Computed values

tetragonal NiCo₂Si₃ (space group P4/mmm, #123), in the RuCo₂Si₃ lattice / r2SCAN / density of states within about 0.2 eV of the Fermi energy 0.614 states/eV per atom
PtFeNi6 (space group Fm-3m), +0.75% biaxial strain in the (001) plane / PBEsol / density of states within about 0.2 eV of the Fermi energy 1.153 states/eV per atom / spin polarization near the Fermi level -68.40 % / maximum atom-resolved spin moment 2.972 μB / strain energy Es 1.041 meV/atom / average in-plane stress (tensile positive) 2.032 GPa
hexagonal TaReS₂Se₂ (space group P6̄m2, #187) / PBEsol / density of states within about 0.2 eV of the Fermi energy 0.699 states/eV per atom
ZrTiSe₄, isolated sheet / MS2 (remark: doubtful) / density of states within about 0.2 eV of the Fermi energy 0.107 states/eV per atom
trigonal HfTiNb₂C₂N₂ (space group P3m1, #156), [112̄0] axis strained uniaxially by -1% / LDA / density of states within about 0.2 eV of the Fermi energy 0.239 states/eV per atom / strain energy Es 1.779 meV/atom / uniaxial stress (+ tensile, − compressive) -5.145 GPa
tetragonal Hf₃TiN₄ (space group I4/mmm, #139), biaxially strained by -1.2% in the (001) plane / PBE / density of states within about 0.2 eV of the Fermi energy 0.349 states/eV per atom / strain energy Es 6.998 meV/atom / average in-plane stress (tensile positive) -8.389 GPa
orthorhombic TiMo₂CrB₄ (space group Amm2, #38), (100) plane strained biaxially by +2%, remaining dimensions unchanged / PBE / density of states within about 0.2 eV of the Fermi energy 0.541 states/eV per atom / spin polarization near the Fermi level 14.31 % / maximum atom-resolved spin moment 0.668 μB / strain energy Es 15.39 meV/atom / average in-plane stress (tensile positive) 11.97 GPa
ZrPtSi4 (space group Amm2), at 12 GPa / RPBE / density of states within about 0.2 eV of the Fermi energy 0.436 states/eV per atom
trigonal GaVCSi (space group P3m1, #156) / vdW-DF-cx / density of states within about 0.2 eV of the Fermi energy 0.638 states/eV per atom / ⟨vF⟩ 2.675 10⁵ m/s / spin polarization near the Fermi level 33.71 % / maximum atom-resolved spin moment 0.421 μB
RuSi2 (space group Fm-3m), on the lattice of NiSi2 / r2SCAN+rVV10 / density of states within about 0.2 eV of the Fermi energy 0.577 states/eV per atom / ⟨vF⟩ 6.684 10⁵ m/s
trigonal FeCo₄Ni (space group P3m1, #156), (0001) plane strained biaxially by +1%, remaining dimensions unchanged / r2SCAN / density of states within about 0.2 eV of the Fermi energy 0.651 states/eV per atom / spin polarization near the Fermi level -61.08 % / maximum atom-resolved spin moment 2.737 μB
orthorhombic CoAuSn₈ (space group C222, #21) / PBEsol / density of states within about 0.2 eV of the Fermi energy 0.389 states/eV per atom